First-principles data

Crystal & Symmetry & Case & Method & Remark & Result \\
\hline
TiN & Fm-3m & (112) surface, unreconstructed, vicinal to N-ended (111), lowest-energy edge termination in PBEsol at midway chemical potentials, whose least coordinated atom is N with 3 neighbours, with 0.33 fewer N atoms per period than the crystal and its terraces would have & r²SCAN+rVV10 on rescaled PBEsol geometries & not checked against measurements & specific surface energy (chemical potentials midway between the pure elements' limits) 2.9 J m-2 \\
amorphous In-Ga-Zn oxide (In:Ga:Zn = 2:1:1) & - & Zn atom (bonded to 3 O; to 4 O without the defect; 2.53 Å from the defect) at interstitial H (charge -1; as a hydroxyl; nearest metals Zn at 2.5 Å, Zn at 2.6 Å, In at 2.6 Å, In at 2.8 Å and Ga at 2.8 Å) & r²SCAN & not checked against measurements; a learned potential made the glass; metals trap two of the electrons, and in HSE06 such forms are almost never as stable as charge +1; includes a lasting rearrangement of the glass; without the cell's charged background, about 0.2 eV higher per unit of positive charge; with the core hole its sign may differ & initial-state ΔBE(Zn 1s) vs. the Zn mean in the defect-free film 0.23 eV; Zn 1s binding energy shift without final-state effects, relative to the same atom in the absence of the defect 0.35 eV \\
amorphous form of InGaZnO$_4$ & - & O atom (bonded to 2 In, 1 Ga and 1 Zn at 1.96 to 2.40 Å), defect-free, quenched sample 6 & LAK on r²SCAN geometries & such values missed their lab check; a learned potential made the glass & ¹⁷O quadrupolar coupling constant C_Q 2.75 MHz \\
the gas-phase dissociation GaMe2(CF3)⁻ → GaMe(CF3)⁻ + CH3 & - & - & ωB97M-V//ωB97X-D3(BJ) & not checked against measurements & energy of dissociation at 0 K 1.95 eV \\
reactant-complex minimum on the gas-phase potential energy surface for the protolysis TaCl$_5$ + CH$_3$CH(CH$_3$)OH → Ta(CH$_3$CH(CH$_3$)O)Cl$_4$ + HCl & - & singlet & ωB97X-D3(BJ) & - & tantalum–chlorine distance for the bond that the reaction cleaves 2.34 angstrom; Mayer bond order of the reaction's scissile Ta–Cl bond 1.06; hydrogen–oxygen distance for the bond that the reaction cleaves 0.97 angstrom; Mayer bond order of the reaction's scissile H–O bond 0.92; Ta–O separation for the bond created by the reaction 2.23 angstrom; Mayer bond order for the tantalum–oxygen bond established in the course of the reaction 0.38 \\
gas-phase dissociation AlMe(NH2)⁻ → AlMe + NH2⁻ & - & - & ωB97M-V//ωB97X-D3(BJ) & not checked against measurements & energy of dissociation at 0 K 3.16 eV \\
Ca-doped wurtzite ZnO with Ca on 8.33% of cation sites & - & (0001) film at +1% biaxial strain, one quasi-random Zn44Ca4O48 cell & r²SCAN+rVV10 & - & effective coordination number of Zn 4.0; average bond length of Zn 1.977 angstrom; effective coordination number of Ca 4.1; average bond length of Ca 2.211 angstrom; effective coordination number of O 3.9; average bond length of O 1.986 angstrom \\
bare Ru(0001) & - & C atom (in C8H10O2Ru; bonded to O and Ru, and to 3 Ru of the surface; one of 2 alike) of the adsorbed product of the step Ru(dmbd)(CO)3 → Ru(dmbd)(CO)2* + CO* (dmbd = 2,3-dimethylbutadiene), coverage 0.99 per nm² & r²SCAN on r²SCAN+rVV10 geometries & the product may have lower forms & net Bader charge of the carbon atom in the ground state 0.50 e; Bader charge of C with the core hole (hole charge included) -0.19 e; ΔN$_{Bader}$ of the adsorbate (core-hole state minus ground state, overestimates charge transfer) 1.08; spread of initial-state C 1s binding-energy shifts over like sites (maximum minus minimum) 0.10 eV \\
the reaction TiCpCl3* + SiH3* → TiCpCl2* + SiH3Cl* on Si-terminated C54-TiSi2(111) & - & - & harmonic transition-state theory on RPBE//rev-vdW-DF2 & only an estimate, as no saddle converged & log10 k$_{fwd}$ (s⁻¹ per site, unit coverages) at 200 °C 1.2; log10 k$_{fwd}$ (s⁻¹ per site, unit coverages) at 300 °C 3.0; log10 k$_{fwd}$ (s⁻¹ per site, unit coverages) at 400 °C 4.3 \\
the gas-phase dissociation HfF2Cl2⁻ → HfF2Cl⁻ + Cl & - & - & ωB97M-V//ωB97X-D3(BJ) & not checked against measurements & energy of dissociation at 0 K 4.83 eV \\
tetragonal Hf$_{0.5}$Zr$_{0.5}$O$_2$:Ti (P42/nmc, Ti at 6.25% of cations) & - & clamped to the polar phase's (111) plane at +3% biaxial strain, in its own lowest orientation, one quasi-random Hf15Zr15Ti2O64 cell & r²SCAN+rVV10 & not checked against measurements; the tetragonal cell is distorted, and is tetragonal only on average & mean electronic dielectric constant 4.91 \\
Cl/RuAl(110) with 4.0 Cl atoms nm⁻² adsorbed on the originally clean surface & - & removal of one surface atom as Ru(g), 1.00 nm² cell & rev-vdW-DF2//r²SCAN+rVV10 & not checked against measurements; an upper bound; r2SCAN+rVV10's magnetism here may be an artefact & ΔE$_{removal}$ at the most favorable site found, with any ligands drawn from the surface 7.38 eV \\
amorphous In-Ga mixed oxide with a molar In-to-Ga ratio of 2:1 & - & O atom (bonded to 2 In and 2 Ga; 2.58 Å from the defect) at interstitial H (charge -1; as a hydroxyl; nearest metals Ga at 2.4 Å, In at 2.4 Å, Ga at 2.4 Å, In at 2.7 Å and Ga at 2.7 Å) & r²SCAN & not checked against measurements; a learned potential made the glass; the structure isn't a minimum in HSE06; metals trap two of the electrons, and in HSE06 such forms are almost never as stable as charge +1; without the cell's charged background, about 0.2 eV higher per unit of positive charge; with the core hole its sign may differ & initial-state ΔBE(O 1s) vs. the O mean in the defect-free film 0.50 eV; O 1s binding energy shift without final-state effects, relative to the same atom in the absence of the defect 0.01 eV \\
dissociative ionization of gaseous Mo(C$_2$H$_4$)(CO)$_3$ to Mo(C$_2$H$_4$)(CO)$_2$⁺ + CO + 2e⁻ by electron impact & - & - & r²SCAN-D4//ωB97X-D3(BJ) & not checked against measurements; a ground state's spin is unsure & reaction threshold energy from thermochemistry at 0 K 9.45 eV \\
α-quartz SiO2 & P3221 & Ir on Si's site, net spin 1 μB at charge +2 and 0 μB at charge +1 & r²SCAN & one charge would lose its carrier to a band; from an extrapolated curve; such values missed their lab check & relaxation energy in charge state +2, from the equilibrium geometry of charge state +1 0.92 eV; S (q = +2, from the q = +1 geometry) 32 \\
clean Co(0001) & - & surface Co atom (bonded to 9 Co, and to N of the adsorbate; 0.1 Å above the adsorbate-free surface's top heavy atom) beside intact adsorbed aniline, coverage 1.19 per nm² & PBEsol ΔSCF on r²SCAN+rVV10 geometries & its lab check passed, but had no case like this; about the mean of a spin-split line & XPS chemical shift of Co 2p3/2 from the substrate component -0.14 eV \\